Calculated properties

Within binary-encounter-Bethe (BEB) theory on Hartree-Fock orbitals with an ωB97M-V threshold, gaseous TiCl3(OPh) (name: trichloro(phenoxo)titanium) (remark: not checked against measurements; Hartree-Fock's electronic state may differ from DFT's) is found to have a total EI cross section (70 eV) of 24.3 Å², a total EI cross section (100 eV) of 23.9 Å², a total EI cross section (200 eV) of 19.2 Å², a total EI cross section (500 eV) of 11.3 Å² and a total EI cross section (1000 eV) of 6.89 Å².

The reaction SiMe3(NMe2) → SiMe3* + NMe2* (dissociative adsorption) on bare monoclinic ZrO2(-111) (1.33 nm² cell) was studied in r2SCAN+rVV10, where its d(Si–O) at the TS (bond formed) equals 1.88 Å, its d(N–Zr) at the TS (bond formed) equals 2.32 Å, its transition-state interatomic distance of the Si–N bond broken in the reaction equals 2.05 Å and its lower bound on the imaginary mode frequency at the first-order saddle point equals 54 cm^-1.

Within ωB97M-V//ωB97X-D3(BJ), the reaction SiClBrI2(g) + e⁻ → SiClBrI⁻(g) + I(g) (remark: not checked against measurements) is found to have a reaction threshold energy from thermochemistry at 0 K of -0.30 eV.

gaseous SiF(OH) (name: fluoro(hydroxo)silicon) was studied in ωB97M-V//ωB97X-D3(BJ), where its ΔE_relax (cation, neutral geometry → cation geometry) equals -0.61 eV.

Within r2SCAN+rVV10//rev-vdW-DF2, H(ads) on Ru(0001) with an existing CN coverage of 2.5 nm⁻² (1.59 nm² cell) (remark: the same calculation in rev-vdW-DF2 missed its lab check on clean surfaces; the clean surface's cell may differ in width) is found to have an E_ads − E_ads(clean surface), positive if weaker of 0.04 eV.

Reacted SiF4 (split into F3Si (on O) and F (on Mo)) on Mo(110), with half a layer of O in threefold hollows (2×1) (coverage 0.89 per nm²) was studied in r2SCAN on r2SCAN+rVV10 geometries (remark: other products may be lower), where its adsorbate-modified work function equals 5.27 eV.

the reaction Al(C2H5)3* → Al(C2H5)2* + C2H5* on Al-terminated θ-CuAl2(001) precovered with 1.1 dmap per nm² (1.83 nm² cell, dmap: 1-dimethylamino-2-propoxide) was studied in optB88-vdW//rev-vdW-DF2 (remark: the same calculation in rev-vdW-DF2 missed its lab check on clean surfaces' barriers; the saddle has no imaginary mode on a rigid slab; the saddle is mainly another motion than the bond's breaking), where its saddle-point energy with respect to the gaseous reactant equals -1.20 eV.

Within DFT-LDA, wurtzite GaN:Be (12.5% of cation sites) with compensating N vacancies (4.17% of N sites) (stress-free, one quasi-random Ga42Be6N46 cell, single domain) (remark: not checked against measurements) is found to have an e33 piezoelectric coefficient of 0.77 C/m², an e31 piezoelectric coefficient of -0.45 C/m², an e15 piezoelectric coefficient of -0.29 C/m² and an effective e31 of a clamped film of -0.64 C/m².

Within HSE06 on r2SCAN+rVV10 geometries, a self-standing TiO2(100) film of 6 cationic layers derived from the bulk brookite structure (indexed on a 9.2 × 5.4 × 5.1 Å cell, bare) (remark: this method missed its lab check; the k-mesh can miss a band edge) is found to have an IE from the bulk valence band edge (two-face mean) of 8.78 eV.

Within CCSD(T)//ωB97X-D3(BJ), the gas-phase dissociative ionization e⁻ + Pt(CO) → Pt⁺ + CO + 2 e⁻ (remark: not checked against measurements; a large triples correction; includes a large, rough spin-orbit shift) is found to have a reaction threshold energy from thermochemistry at 0 K of 11.73 eV.

Within harmonic transition-state theory on optB88-vdW//rev-vdW-DF2, the surface reaction cyclo[CCHCHCHCHCH](ads) → cyclo[CCCHCHCHCH](ads) + H(ads) on Rh(211) (remark: the same calculation in rev-vdW-DF2 missed its lab check on barriers) is found to have a log10 of the forward rate constant in s⁻¹ at 200 °C of 5.8, a log10 of the forward rate constant in s⁻¹ at 300 °C of 7.1, a log10 of the forward rate constant in s⁻¹ at 400 °C of 8.0 and a log₁₀(k_−1/s⁻¹), reverse step, per site with θ = 1 for each reacting adsorbate, T = 300 °C of 7.3.

a neutral Ar atom interacting with a neutral Nb atom in vacuum (lowest electronic state found, spin-unrestricted) was studied in scalar-relativistic r2SCAN, where its Nα − Nβ at R = 0.6 Å equals 3, its Nα − Nβ at R = 0.7 Å equals 1, its Nα − Nβ at R = 0.8 Å equals 3, its Nα − Nβ at R = 0.9 Å equals 3, its Nα − Nβ at R = 1 Å equals 1 and its Nα − Nβ at R = 1.1 Å equals 5.

e + B(OH)2 → OH + B(OH)+ + 2e (dissociative ionization, gas phase) was studied in CCSD(T)//ωB97X-D3(BJ) (remark: not checked against measurements), where its reaction threshold energy from thermochemistry at 0 K equals 13.85 eV.

a free-standing (0001) film of 4 cation layers cut from hexagonal (P-3m1) La2O3 (indexed on a 3.9 × 3.9 × 6.1 Å cell, 2×2 cell, with 5 H2O taken up on each face per 53 Å² cell) was studied in LDA on r2SCAN+rVV10 geometries (remark: not checked against measurements; the film left that phase as it relaxed, and what it became depends on the search; the phase may yet survive in DFT), where its surface excess energy per unit area relative to the parent crystal and gaseous H2O at 0 K, averaged over both sides equals -1.402 J/m² and its energy relative to the bulk hexagonal (P-3m1) phase and free H2O at 0 K equals -584.4 meV per cation.

Within r2SCAN ΔSCF on r2SCAN+rVV10 geometries, a C atom (bonded to 2 H and 2 C; C-C 1.52 to 1.53 Å) of intact adsorbed BuPO3H2 on hydroxylated monoclinic HfO2(-111), with 2.3 terminal OH and 2.3 bridging OH per nm² (coverage 0.76 per nm²) (remark: not checked against measurements; at best metastable, as a reacted form is lower) is found to have a core-level C 1s binding-energy shift (relative to C bonded to 2 H and 2 C in gaseous BuPO3H2, 1.52 and 1.52 Å from its heavy neighbours) of -1.08 eV, an initial-state part of the C 1s shift (relative to C bonded to 2 H and 2 C in gaseous BuPO3H2, 1.52 and 1.52 Å from its heavy neighbours) of -0.10 eV and a final-state (screening) part of the C 1s shift (relative to C bonded to 2 H and 2 C in gaseous BuPO3H2, 1.52 and 1.52 Å from its heavy neighbours) of -0.98 eV.

An In atom (bonded to 6 O; 2.79 Å from the defect) at interstitial H (charge +1; as a hydroxyl; nearest metals In at 2.6 Å, In at 2.7 Å, In at 2.8 Å, In at 2.9 Å and In at 3.1 Å) in glassy In2O3 was studied in r2SCAN meta-GGA (remark: such values missed their lab check, which had only other elements; a learned potential made the glass), where its C_Q (e²qQ/h) of ¹¹⁵In equals 255 MHz and its quadrupolar asymmetry parameter ηQ equals 0.75.

Within DFT (PBEsol), the band of the Si-H stretch of SiH bonded to three C (4 modes per cell) at the reacting site after the step Si-H* + MoO2Cl2 → Si-MoO2Cl* + HCl on (0001) face of 4H-SiC with each surface silicon capped by a single hydrogen atom (1.0 nm² cell) (remark: the product may have lower forms) is found to have a harmonic vibrational frequency (intensity-weighted average) of 2140 cm^-1.

Within HSE06 hybrid DFT, Zr on W's site beside O on Se's site in free-standing monolayer 2H-WSe2 (remark: a lower bound, as the guest's own compounds aren't counted; not checked against measurements) is found to have an E^f[X⁰] in the W-rich limit, with μ(Zr) from hcp Zr and μ(O) from O2(g) of -3.83 eV and an E^f[X⁰] in the Se-rich limit, with μ(Zr) from hcp Zr and μ(O) from O2(g) of -4.81 eV.

Within HSE06-D3(BJ)//r2SCAN+rVV10, the etch step (*O)SiF3 + HF(g) + H2O(g) → *OH + H2O(g) + SiF4(g) (HF breaking the last Si-O back bond, with H2O as the proton's relay; once the site has reacted with 1 HF) on α-quartz SiO2(0001) at a coverage of 9.7 F nm⁻² (1.44 nm² cell) (remark: not checked against measurements) is found to have a ΔE_ads of the co-adsorbed reactant pair (negative if favorable) of -0.72 eV, a ΔE (separated reactants → separated products) of -0.08 eV, a final-state energy relative to the separated reactants (products still adsorbed) of -1.11 eV and an E_des (both gaseous products together) of 1.03 eV.

A Zn atom (neighbours O at 1.91, 1.92, 2.06 and 2.29 Å; nearest metal Ga at 2.95 Å; 4.7 Å from the defect) at an O vacancy (charge +1; the missing O was bonded to 1 Ga and 3 Zn; nearest metals Ga at 1.8 Å, Zn at 1.9 Å, Zn at 2.3 Å, Zn at 2.7 Å and Zn at 3.0 Å) in amorphous In-Ga-Zn-O (In:Ga:Zn = 1:3:6) was studied in HSE06 on r2SCAN geometries (remark: a learned potential made the glass; this form is never the stable one in HSE06), where its site-projected s spin magnetisation (PAW sphere) equals 0.003 electrons, its p spin population ρp inside the atom's PAW sphere equals 0.002 electrons and its l = 2 spin population in the atom's PAW augmentation sphere equals 0.000 electrons.

Within r2SCAN+rVV10//rev-vdW-DF2, CoH(PF3)(a) → Co(PF3)(a) + H(a) on CoAl(110)-Al/Co (remark: the same calculation in rev-vdW-DF2 missed its lab check; a ligand is bound by another atom than usual; the energy of spin polarization is rev-vdW-DF2's; the program warned about an electronic state; may be too high, as its change with spin is borrowed; the slab's lower magnetic state isn't used) is found to have a forward barrier Ea,fwd, referenced to the adsorbed reactant of 0.27 eV.

the gas-phase dissociation SiEt(OMe)⁻ → SiEt + OCH3⁻ was studied in ωB97M-V//ωB97X-D3(BJ) (remark: not checked against measurements), where its reaction energy for dissociation at 0 K equals 3.33 eV.

Within scalar-relativistic PBE0, an isolated pair of neutral Cu and Os atoms (lowest electronic state found, relative to the separate atoms) (remark: not checked against measurements; lacks spin-orbit coupling, which matters here) is found to have a V(r = 1 Å) of 151.6 eV, a V(r = 1.1 Å) of 92.83 eV, a V(r = 1.2 Å) of 57.31 eV, a V(r = 1.3 Å) of 35.60 eV, a V(r = 1.4 Å) of 22.24 eV and a V(r = 1.5 Å) of 13.80 eV.

gaseous GeHBr2 (name: dibromogermyl radical) was studied in r2SCAN-D4//ωB97X-D3(BJ) (remark: not checked against measurements), where its VIE equals 8.90 eV, its adiabatic ionization potential equals 8.03 eV, its VEA equals 2.14 eV, its electron affinity E(optimized neutral) − E(optimized anion) equals 3.00 eV and its vertical detachment energy (VDE) of the anion equals 3.47 eV.